Computed values

SnZn2As3 in Cc by HISS -> mean density of states in a window of roughly ±0.4 eV centred on E_F 0.342 states/eV per atom
MgYSn2 in I-42m, neutral Mg vacancy, 32-atom cell by DFT-r2SCAN -> mean density of states in a window of roughly ±0.4 eV centred on E_F 0.330 states/eV per atom
Sc2MgB6 in P6/mmm by PET-MAD-S 1.6 (machine-learned potential) -> bulk elastic modulus 151 GPa
CuGa2AsTe2 in I-4m2 by DFT-PBEsol -> G_H 29.45 GPa, Hill Young's modulus E_H 75.82 GPa, elastic stiffness constant C11 101.6 GPa, elastic stiffness constant C12 30.06 GPa, elastic stiffness constant C13 46.11 GPa, elastic stiffness constant C33 86.53 GPa
ZnNiY2O6 in R-3 by CHGNet 0.3.0 (machine-learned potential) -> elastic stiffness constant C44 46.77 GPa, ν_VRH 0.369, longitudinal wave speed c_L in a polycrystal 6.072 km s⁻¹, shear sound speed (polycrystalline) 2.765 km s⁻¹, θ_D from the mean sound velocity 416.1 K
Au4MnHf in P4/mmm by DFT-r2SCAN -> mean density of states in a window of roughly ±0.4 eV centred on E_F 0.357 states/eV per atom, spin polarization near the Fermi level 15.46 %, largest on-site spin moment 4.334 Bohr magnetons
MgSr4Ba5 in P4/mmm, (101) face, slab thickness = 12.9 Å by r²SCAN+SOC -> workfunction 2.38 eV
ordered Cs2Rb2Zn0.5Hg0.5Bi2 in C2/m by DFT-r2SCAN -> V/N 54.3 Å^3/atom
RuUB4 in Cmmm, (010) face, slab thickness = 14.0 Å by PBEsol+SOC (remark: doubtful: it includes the strain energy of another functional's geometry) -> surface energy γ 3.16 J m-2
TaPt2Se6 in P-3m1 by r²SCAN+D3(BJ) -> mean density of states in a window of roughly ±0.4 eV centred on E_F 0.236 states/eV per atom
Eu2CN2Cl2 in C2/m, (100) surface, 9.4 Å film by DFT-r2SCAN -> conduction band minimum below the vacuum level 1.31 eV
Na2CN2 in C2/m by HSE12s -> calculated bandgap 4.39 eV